SevenNet-l3i5 (machine-learned potential) gives Fe substituting for V in Hf2TiV2S10 (P-3m1) (1 in 6) (remark: doubtful: it includes the strain energy of another functional's geometry) a substitution energy of 1.80 eV.

PBEsol gives vanadium on the Mn site in tetragonal Hf₂MnFeIr₂Al₂ (P4̄m2) (substitution level 1/4) (remark: doubtful) a substitution energy of 0.23 eV.

BEEF-vdW predicts that Bi on the S site (site 1 of 3) in a sheet of ZrSnTeS₃ (substitution level 1/18) (remark: doubtful: it includes the strain energy of another functional's geometry) has a substitution energy of 2.07 eV.

r2SCAN+D3(BJ) gives Cl substituting for Se (3-fold site) in As2SSe2 (C2/m) (1 in 12) a substitution energy of -0.42 eV.

r²SCAN gives Se on the O site (4-fold site) in T′-lanthanum cuprate (I4/mmm) (substitution level 1/20) a substitution energy of 5.67 eV.

PBEsol predicts that Fe on the Ti site in alpha-TiAu (substitution level 1/16) has a substitution energy of 1.60 eV.

MACE-MPA-0 (machine-learned potential) gives In on the Al site in rhombohedral Mo₃Co₃Al₂ (R32) (substitution level 1/8) a substitution energy of 1.13 eV.

r²SCAN gives Zr on the Ta site in trirutile zinc tantalate (substitution level 1/8) (remark: doubtful) a substitution energy of 1.24 eV.

HSE06 gives Na substituting for Pt in Pt2Al3 (P-3m1) (1 in 18) (remark: doubtful) a substitution energy of 4.49 eV.

LDA gives Si substituting for P (3-fold site) in CsCdInP2 (C2/m) (1 in 12) (remark: doubtful: it includes the strain energy of another functional's geometry) a substitution energy of 1.68 eV.

MS1 gives N on the B site in hexagonal MnB₂ (manganese diboride) (P6/mmm) (substitution level 1/16) (remark: doubtful: it includes the strain energy of another functional's geometry) a substitution energy of 2.66 eV.

r²SCAN gives Mn on the vanadium site (site 1 of 2) in orthorhombic V₃Cr₅ (Cmmm) (substitution level 1/12) a substitution energy of 0.27 eV.